Simulation summary

PET-OMat-S (machine-learned potential) predicts that trigonal La2O3 (lanthanum sesquioxide) (space group #164) (constrained to the Pu2O3 lattice) has a bulk modulus of 192 GPa. Experiment gives unstrained La2O3 (A-type hexagonal, P-3m1) a bulk modulus of 113 GPa. DFT-r2SCAN predicts that Ni2CuIn4 (space group R-3m) has a volume of 18.8 Å³/atom. DFT-r2SCAN gives orthorhombic Sn2Pb5Si (tin lead silicide) (space group #25) a formation energy of 0.22 eV/atom. HSE06+D3(BJ) gives monoclinic C10H2Cl2O2S2 (space group #14) (pressurized to 8 GPa) a computed smallest direct gap of 0.779 eV. SevenNet-0 (machine-learned potential) predicts that tetragonal Nb-Cd compound Nb8Cd (space group #139) (remark: without LO-TO splitting) has a highest zone-center phonon of 169 cm-1. DFT-r2SCAN gives cubic Na-Sr-Hg-Bi compound NaSrHgBi (space group #216) a hole mass (harmonic mean over directions) of 0.272 m_e. DFT-r2SCAN predicts that Ba2CoCuN2 (space group Pmmm) (on the lattice of Ca2CoCuN2) has a mean distance to the nearest neighbour of 2.040 Å and a mean distance from the Ba site to its 4 nearest neighbours of 2.504 Å. DFT-r2SCAN predicts that monoclinic Ti2CdI4 (titanium cadmium iodide) (space group #12) has a shear modulus (Hill average) of 7.14 GPa, a Young's modulus (Hill average) of 17.71 GPa, a Poisson's ratio (Hill average) of 0.241, a longitudinal speed of sound in a polycrystal of 2.090 km/s, a transverse speed of sound in a polycrystal of 1.221 km/s and an elastic Debye temperature of 122.7 K. DFT-HSE06 predicts that rhombohedral Pb4SnSe2Te3 (space group #160) has a formation energy of -0.48 eV/atom. BEEF-vdW predicts that Ru5Al6 (space group Immm) has a formation energy of -0.58 eV/atom. DFT-r2SCAN gives BaMoWO6 (space group P-31c) a density of 6.112 g/cm³, a mean distance to the nearest neighbour of 2.033 Å, a lattice constant a of 5.367 Å and a lattice constant c of 11.18 Å. vdW-DF2 predicts that tetragonal ordered Ga0.2In0.8As0.4Sb0.6 (space group #119) (under uniaxial strain of +1% in the [100] direction) has a volume of 35.8 Å³/atom. DFT-r2SCAN predicts that tetragonal PbB2S4 (space group #97) has a volume of 19.3 Å³/atom. r2SCAN+D3(BJ) predicts that rhombohedral Tl2O (dithallium oxide) (space group #166) (under uniaxial strain of -0.75% in the [11-20] direction) (remark: doubtful) has a hole mass (harmonic mean over directions) of 0.266 m_e. DFT-PBEsol predicts that monoclinic InAl5Sb6 (indium aluminum antimonide) (space group #6) has a computed band gap of 0.97 eV. DFT-r2SCAN predicts that tetragonal ordered Na0.5Li0.5BaNb2O6 (space group #139) (pressurized to 9 GPa) has a computed band gap of 0.00 eV. HSE06+D3 predicts that rhombohedral BiOF (bismuthyl fluoride) (space group #166) (shear strain of +1.5% between the [1-100] and [0001] directions) (remark: doubtful) has a hole mass (harmonic mean over directions) of 1.630 m_e. DFT-PBEsol gives orthorhombic Al5As3Se3 (space group #25) (pressurized to 2 GPa) a hole mass (harmonic mean over directions) of 0.778 m_e. DFT-PBEsol predicts that trigonal Fe-Ni compound Fe2Ni (space group #164) ((11-20) in-plane biaxial strain of -3%, no out-of-plane cell relaxation) (remark: doubtful) has a spin polarisation near the Fermi level of -16.71 % and an energy relative to the unstrained cell of 27.45 meV/atom. vdW-DF-cx predicts that rhombohedral FeZnPb2O6 (iron zinc lead oxide) (space group #146) (under uniaxial strain of +1.5% in the [0001] direction) has a magnetic moment of 0.41 μB/atom. PET-MAD-S 1.6 (machine-learned potential) gives tetragonal LiBGeS4 (space group #82) (remark: without LO-TO splitting) a highest zone-center phonon of 648 cm-1. PET-OMat-S (machine-learned potential) gives Sc3RhCo2 (space group I4/mmm) (I4/mmm order with 56% unlike pairs) an energy relative to the P4/mmm order of 6.929 meV/atom. rev-vdW-DF2 predicts that monoclinic HfTa2Pt2S10 (hafnium tantalum platinum sulfide) (space group #12) has a volume of 19.9 Å³/atom. WC gives hexagonal Mn3ZnGe2 (manganese zinc germanide) (space group #191) a density of states within about 0.2 eV of the Fermi level of 0.985 states/eV per atom, a spin polarisation near the Fermi level of 6.18 % and a largest spin moment on one atom of 1.542 μB.